DFT results

formula; symmetry; case; theory; result
IrMgZn2; P4/mmm, No. 123; -; PBEsol; "resistivity times mean free path, ρλ (mean over directions) 8.403 10⁻¹⁶ Ω m²; resistivity times mean free path, ρλ (in the basal plane) 8.646 10⁻¹⁶ Ω m²; resistivity times mean free path, ρλ (along c) 7.956 10⁻¹⁶ Ω m²; Poisson's ratio (Hill average) 0.318; longitudinal speed of sound in a polycrystal 4.551 km/s; transverse speed of sound in a polycrystal 2.350 km/s"
LaPdGaSi; R3m; -; PBEsol; "resistivity times mean free path, ρλ (mean over directions) 15.62 10⁻¹⁶ Ω m²; resistivity times mean free path, ρλ (in the basal plane) 13.34 10⁻¹⁶ Ω m²; resistivity times mean free path, ρλ (along c) 23.77 10⁻¹⁶ Ω m²; Poisson's ratio (Hill average) 0.307; longitudinal speed of sound in a polycrystal 4.726 km/s; transverse speed of sound in a polycrystal 2.494 km/s"
Au2BaPd; R-3m, No. 166; -; PBEsol; "resistivity times mean free path, ρλ (mean over directions) 14.37 10⁻¹⁶ Ω m²; resistivity times mean free path, ρλ (in the basal plane) 10.95 10⁻¹⁶ Ω m²; resistivity times mean free path, ρλ (along c) 38.37 10⁻¹⁶ Ω m²; Poisson's ratio (Hill average) 0.333; longitudinal speed of sound in a polycrystal 2.938 km/s; transverse speed of sound in a polycrystal 1.471 km/s"
Ru2SbZr; P4/mmm, No. 123; -; PBEsol; "resistivity times mean free path, ρλ (mean over directions) 19.18 10⁻¹⁶ Ω m²; resistivity times mean free path, ρλ (in the basal plane) 31.39 10⁻¹⁶ Ω m²; resistivity times mean free path, ρλ (along c) 10.79 10⁻¹⁶ Ω m²; Poisson's ratio (Hill average) 0.332; longitudinal speed of sound in a polycrystal 5.457 km/s; transverse speed of sound in a polycrystal 2.738 km/s"
TiGa2Al; I4/mmm; -; PBEsol; "resistivity times mean free path, ρλ (mean over directions) 14.54 10⁻¹⁶ Ω m²; resistivity times mean free path, ρλ (in the basal plane) 14.61 10⁻¹⁶ Ω m²; resistivity times mean free path, ρλ (along c) 14.40 10⁻¹⁶ Ω m²; Poisson's ratio (Hill average) 0.193; longitudinal speed of sound in a polycrystal 6.233 km/s; transverse speed of sound in a polycrystal 3.844 km/s"
LaPdTe; P-6m2, No. 187; -; PBEsol; "resistivity times mean free path, ρλ (mean over directions) 16.19 10⁻¹⁶ Ω m²; resistivity times mean free path, ρλ (in the basal plane) 26.64 10⁻¹⁶ Ω m²; resistivity times mean free path, ρλ (along c) 9.070 10⁻¹⁶ Ω m²; Poisson's ratio (Hill average) 0.292; longitudinal speed of sound in a polycrystal 4.162 km/s; transverse speed of sound in a polycrystal 2.257 km/s"
NbZnIn2; P4/mmm; -; PBEsol; "resistivity times mean free path, ρλ (mean over directions) 11.74 10⁻¹⁶ Ω m²; resistivity times mean free path, ρλ (in the basal plane) 11.83 10⁻¹⁶ Ω m²; resistivity times mean free path, ρλ (along c) 11.56 10⁻¹⁶ Ω m²; Poisson's ratio (Hill average) 0.335; longitudinal speed of sound in a polycrystal 4.365 km/s; transverse speed of sound in a polycrystal 2.176 km/s"
AgHfSn2; P4/mmm, No. 123; -; PBEsol; "resistivity times mean free path, ρλ (mean over directions) 12.42 10⁻¹⁶ Ω m²; resistivity times mean free path, ρλ (in the basal plane) 12.04 10⁻¹⁶ Ω m²; resistivity times mean free path, ρλ (along c) 13.26 10⁻¹⁶ Ω m²; Poisson's ratio (Hill average) 0.394"
CuInNi2; P4/mmm, No. 123; -; PBEsol; "resistivity times mean free path, ρλ (mean over directions) 15.87 10⁻¹⁶ Ω m²; resistivity times mean free path, ρλ (in the basal plane) 20.25 10⁻¹⁶ Ω m²; resistivity times mean free path, ρλ (along c) 11.07 10⁻¹⁶ Ω m²; energy relative to the I4/mmm structure 8.80 meV/atom; Poisson's ratio (Hill average) 0.311; longitudinal speed of sound in a polycrystal 5.211 km/s"
TiV3C2; P3m1; on the lattice of TiTa3C2; r²SCAN; "resistivity times mean free path, ρλ (mean over directions) 23.03 10⁻¹⁶ Ω m²; resistivity times mean free path, ρλ (in the basal plane) 19.46 10⁻¹⁶ Ω m²; resistivity times mean free path, ρλ (along c) 36.39 10⁻¹⁶ Ω m²"
AgBPt2; P-3m1, No. 164; -; r²SCAN; "resistivity times mean free path, ρλ (mean over directions) 15.09 10⁻¹⁶ Ω m²; resistivity times mean free path, ρλ (in the basal plane) 17.09 10⁻¹⁶ Ω m²; resistivity times mean free path, ρλ (along c) 12.22 10⁻¹⁶ Ω m²; Poisson's ratio (Hill average) 0.399; longitudinal speed of sound in a polycrystal 3.767 km/s; transverse speed of sound in a polycrystal 1.543 km/s"
ordered ScSe0.5Te0.5; R3m, No. 160; -; PBEsol; "resistivity times mean free path, ρλ (mean over directions) 23.10 10⁻¹⁶ Ω m²; resistivity times mean free path, ρλ (in the basal plane) 20.60 10⁻¹⁶ Ω m²; resistivity times mean free path, ρλ (along c) 30.51 10⁻¹⁶ Ω m²; Poisson's ratio (Hill average) 0.263; longitudinal speed of sound in a polycrystal 4.972 km/s; transverse speed of sound in a polycrystal 2.818 km/s"
CuGa2La; R-3m, No. 166; -; PBEsol; "resistivity times mean free path, ρλ (mean over directions) 14.10 10⁻¹⁶ Ω m²; resistivity times mean free path, ρλ (in the basal plane) 12.23 10⁻¹⁶ Ω m²; resistivity times mean free path, ρλ (along c) 20.29 10⁻¹⁶ Ω m²; Poisson's ratio (Hill average) 0.264; longitudinal speed of sound in a polycrystal 4.490 km/s; transverse speed of sound in a polycrystal 2.542 km/s"
ZrAuZn2; P4/mmm; -; PBEsol; "resistivity times mean free path, ρλ (mean over directions) 8.539 10⁻¹⁶ Ω m²; resistivity times mean free path, ρλ (in the basal plane) 7.047 10⁻¹⁶ Ω m²; resistivity times mean free path, ρλ (along c) 14.81 10⁻¹⁶ Ω m²; Poisson's ratio (Hill average) 0.350; longitudinal speed of sound in a polycrystal 4.155 km/s; transverse speed of sound in a polycrystal 1.997 km/s"
HfZn2Ge; P4/mmm; -; PBEsol; "resistivity times mean free path, ρλ (mean over directions) 10.03 10⁻¹⁶ Ω m²; resistivity times mean free path, ρλ (in the basal plane) 9.641 10⁻¹⁶ Ω m²; resistivity times mean free path, ρλ (along c) 10.92 10⁻¹⁶ Ω m²; Poisson's ratio (Hill average) 0.280; longitudinal speed of sound in a polycrystal 4.423 km/s; transverse speed of sound in a polycrystal 2.446 km/s"
TaPt2Cu; I4/mmm; -; PBEsol; "resistivity times mean free path, ρλ (mean over directions) 23.90 10⁻¹⁶ Ω m²; resistivity times mean free path, ρλ (in the basal plane) 27.88 10⁻¹⁶ Ω m²; resistivity times mean free path, ρλ (along c) 18.59 10⁻¹⁶ Ω m²; Poisson's ratio (Hill average) 0.334; longitudinal speed of sound in a polycrystal 4.691 km/s; transverse speed of sound in a polycrystal 2.345 km/s"
NbRh2Zn; I4/mmm, No. 139; -; PBEsol; "resistivity times mean free path, ρλ (mean over directions) 12.47 10⁻¹⁶ Ω m²; resistivity times mean free path, ρλ (in the basal plane) 29.96 10⁻¹⁶ Ω m²; resistivity times mean free path, ρλ (along c) 5.753 10⁻¹⁶ Ω m²; Poisson's ratio (Hill average) 0.341; longitudinal speed of sound in a polycrystal 5.689 km/s; transverse speed of sound in a polycrystal 2.796 km/s"
PdPtTi2; P4/mmm, No. 123; -; PBEsol; "resistivity times mean free path, ρλ (mean over directions) 6.497 10⁻¹⁶ Ω m²; resistivity times mean free path, ρλ (in the basal plane) 6.782 10⁻¹⁶ Ω m²; resistivity times mean free path, ρλ (along c) 5.992 10⁻¹⁶ Ω m²; Poisson's ratio (Hill average) 0.323; longitudinal speed of sound in a polycrystal 5.229 km/s; transverse speed of sound in a polycrystal 2.673 km/s"
GeTi3Zn2; P4/mmm, No. 123; -; r²SCAN; "resistivity times mean free path, ρλ (mean over directions) 11.99 10⁻¹⁶ Ω m²; resistivity times mean free path, ρλ (in the basal plane) 9.361 10⁻¹⁶ Ω m²; resistivity times mean free path, ρλ (along c) 27.28 10⁻¹⁶ Ω m²"
AsTeY2; R3m, No. 160; -; PBEsol; "resistivity times mean free path, ρλ (mean over directions) 23.64 10⁻¹⁶ Ω m²; resistivity times mean free path, ρλ (in the basal plane) 17.36 10⁻¹⁶ Ω m²; resistivity times mean free path, ρλ (along c) 85.55 10⁻¹⁶ Ω m²; Poisson's ratio (Hill average) 0.243; longitudinal speed of sound in a polycrystal 4.728 km/s; transverse speed of sound in a polycrystal 2.755 km/s"
CaCo2Si2; I4/mmm, No. 139; on the lattice of CaAg2Si2; PBEsol; "resistivity times mean free path, ρλ (mean over directions) 13.22 10⁻¹⁶ Ω m²; resistivity times mean free path, ρλ (in the basal plane) 12.44 10⁻¹⁶ Ω m²; resistivity times mean free path, ρλ (along c) 15.11 10⁻¹⁶ Ω m²"
SrNi2Si; R-3m; -; PBEsol; "resistivity times mean free path, ρλ (mean over directions) 9.977 10⁻¹⁶ Ω m²; resistivity times mean free path, ρλ (in the basal plane) 6.980 10⁻¹⁶ Ω m²; resistivity times mean free path, ρλ (along c) 70.68 10⁻¹⁶ Ω m²; Poisson's ratio (Hill average) 0.306; longitudinal speed of sound in a polycrystal 5.003 km/s; transverse speed of sound in a polycrystal 2.645 km/s"
SrCaPtAl; R3m; -; PBEsol; "resistivity times mean free path, ρλ (mean over directions) 15.51 10⁻¹⁶ Ω m²; resistivity times mean free path, ρλ (in the basal plane) 13.82 10⁻¹⁶ Ω m²; resistivity times mean free path, ρλ (along c) 20.52 10⁻¹⁶ Ω m²; Poisson's ratio (Hill average) 0.373; longitudinal speed of sound in a polycrystal 2.860 km/s; transverse speed of sound in a polycrystal 1.288 km/s"
Mo2PtRh; I4/mmm, No. 139; -; PBEsol; "resistivity times mean free path, ρλ (mean over directions) 7.301 10⁻¹⁶ Ω m²; resistivity times mean free path, ρλ (in the basal plane) 6.618 10⁻¹⁶ Ω m²; resistivity times mean free path, ρλ (along c) 9.199 10⁻¹⁶ Ω m²; Poisson's ratio (Hill average) 0.265; longitudinal speed of sound in a polycrystal 6.143 km/s; transverse speed of sound in a polycrystal 3.474 km/s"